Simulation summary

* a free-standing (111) film of 3 cation layers cut from polar orthorhombic (Pca21) HfO2, polar axis c, 1×2 cell, with 1 × (O²⁻ added on the positive face and O²⁻ taken off on the negative face) per 90 Å² cell: r2SCAN+rVV10 (remark: not checked against measurements) ECoN in cation layer 1 (numbered from the positive face of the polarization) 5.8, ECoN in cation layer 2 (numbered from the positive face of the polarization) 6.7, ECoN in cation layer 3 (numbered from the positive face of the polarization) 5.7
* unsupported (111) nanosheet comprising 5 cationic layers of m-Hf0.5Zr0.5O2 (P21/c), alternating Hf and Zr planes, 4 O adsorbed as peroxide on each surface per 49 Å² cell: r2SCAN+rVV10 (remark: not checked against measurements) eff. coordination no., cation layer 1 from the higher-vacuum-level side 7.1, eff. coordination no., cation layer 2 from the higher-vacuum-level side 6.7, eff. coordination no., cation layer 3 from the higher-vacuum-level side 6.7, eff. coordination no., cation layer 4 from the higher-vacuum-level side 6.7, eff. coordination no., cation layer 5 from the higher-vacuum-level side 7.2
* free-standing (101) slab of polar orthorhombic (Pca21) ZrO2 with 6 cation layers, polar axis along c, 3 H2O adsorbed on each surface and 1 H⁺ transferred from the positive to the negative surface per 37 Å² cell: r2SCAN+rVV10 (remark: not checked against measurements) ECoN in cation layer 1 (numbered from the positive face of the polarization) 6.1, ECoN in cation layer 2 (numbered from the positive face of the polarization) 7.1, ECoN in cation layer 3 (numbered from the positive face of the polarization) 6.8, ECoN in cation layer 4 (numbered from the positive face of the polarization) 6.7, ECoN in cation layer 5 (numbered from the positive face of the polarization) 6.6, ECoN in cation layer 6 (numbered from the positive face of the polarization) 6.4